- SiH₃ adsorbed on Rh(111) already carrying 9.9 Si adatoms per square nanometre, periodic surface cell of 1.01 square nanometres: RPBE//rev-vdW-DF2 (remark: the same calculation in rev-vdW-DF2 missed its lab check on clean surfaces) ΔE_form (ref. SiH₄(g) and H₂(g)) -0.42 eV
- TiCpNCl adsorbed on N/Ti-terminated TiN(100): r2SCAN+rVV10//rev-vdW-DF2 (remark: the same calculation in rev-vdW-DF2 missed its lab check) formation energy referenced to solid Ti and gas-phase CH₄, HCl, NH₃ and H₂ 2.00 eV
- MoO(OH)Cl₂ on Mo(321): optB88-vdW//rev-vdW-DF2 (remark: the same calculation in rev-vdW-DF2 missed its lab check) formation energy relative to Mo(s), HCl(g), H₂O(g) and H₂(g) -6.82 eV
- nitrogen substituting for oxygen in amorphous indium gallium oxide with In:Ga = 3:1, O site originally coordinated by Ga (1.85 Å) and three In (2.17, 2.31, 2.32 Å), EF at the CBM, referenced to ½N₂ and ½O₂: HISS (remark: a learned potential made the glass; not checked against measurements, and a related check on crystals missed; one site in one model) defect formation energy, q = -1 3.63 eV
- N adatom on Ru(0001) precovered with 5.9 NH per nm², periodic surface cell of 1.02 square nanometres: optB88-vdW//rev-vdW-DF2 (remark: the same calculation in rev-vdW-DF2 missed its lab check on clean surfaces) ΔE_form (ref. NH₃(g) and H₂(g)) 0.08 eV, adsorption energy difference from the bare surface (positive if weaker) 0.46 eV
- fluorine substituting for oxygen in amorphous indium gallium oxide with In:Ga = 1:2, O site with d(O–Ga) = 1.82 Å and d(O–In) = 2.10, 2.21 Å in the defect-free cell, εF at CBM, μ = ½E(F₂) and ½E(O₂): HSE06 (relaxed in HSE06) (remark: a learned potential made the glass; not checked against measurements; one site in one model) defect formation energy, q = +1 -0.79 eV
- CH3CHCH adsorbed on Al/Co-terminated CoAl(110): optB88-vdW//rev-vdW-DF2 (remark: the same calculation in rev-vdW-DF2 missed its lab check) ΔE_form (ref. CH₄(g) and H₂(g)) 2.02 eV
- interstitial H near the interface of HfO2/SiO2 on Si(001), 1.6 Å into the amorphous SiO2 from interface 1, the upper (001) face of Si against SiO2, bonded to 1 Si at charge +1, bonded to 1 Si at charge -1, Fermi level at the VBM of Si, against H2 molecules: HISS (remark: one site in one model; probably a metastable form; not checked against measurements) formation energy (q = 0) 2.40 eV
- cyclo[CH2CHCHCHCHCH] adsorbed on Si-terminated tetragonal MoSi2(112): r2SCAN+rVV10//rev-vdW-DF2 (remark: the same calculation in rev-vdW-DF2 missed its lab check) ΔE_form (ref. CH₄(g) and H₂(g)) 5.96 eV
- AlCl3F adsorbed on Al-terminated Al3Ta(110): rev-vdW-DF2 (remark: this method missed its lab check) formation energy relative to Al(s), HCl(g), HF(g) and H₂(g) -7.16 eV
- Si(CH₃)₃ on Pt(111): RPBE//rev-vdW-DF2 (remark: the same calculation in rev-vdW-DF2 missed its lab check) E_f [CH₄(g)/SiH₄(g)/H₂(g) reference] 0.42 eV
- SiHOC(CH3)(CHC(CH3)(O)) adsorbed on Ru/Si-terminated CsCl-type RuSi(110): optB88-vdW//rev-vdW-DF2 (remark: the same calculation in rev-vdW-DF2 missed its lab check) formation energy (gas-phase reference states: CH₄, H₂O, SiH₄, H₂) 3.36 eV
- O-site N dopant in a-Ga₂O₃, averaged over sites, Fermi level at EC, chemical potentials from ½N₂ and ½O₂: DD-PBE0 (remark: a learned potential made the glass; not checked against measurements, and a related check on crystals missed) defect formation energy, q = +1 6.92 eV, defect formation energy, q = -1 2.67 eV
- C₂H₅(ads) on (Al,Ni)-terminated NiAl(110) with CN(ads) already present at 4.3 nm⁻², periodic surface cell of 0.94 square nanometres: RPBE//rev-vdW-DF2 (remark: the same calculation in rev-vdW-DF2 missed its lab check on clean surfaces; the search may have missed a lower arrangement of the layer) ΔE_form (ref. CH₄(g) and H₂(g)) 2.08 eV, adsorption energy difference from the bare surface (positive if weaker) -0.01 eV
- SiBr₂CH₃ on W(110): RPBE//rev-vdW-DF2 (remark: the same calculation in rev-vdW-DF2 missed its lab check; some starts fell apart, so it may be short-lived) formation energy (gas-phase reference states: CH₄, SiH₄, HBr, H₂) -2.26 eV
- SiI2N(CH3)2 adsorbed on Si-terminated NbSi2(10-12): rev-vdW-DF2 (remark: this method missed its lab check; some starts fell apart, so it may be short-lived) E_form relative to CH₄, NH₃, SiH₄, HI and H₂ gases -1.79 eV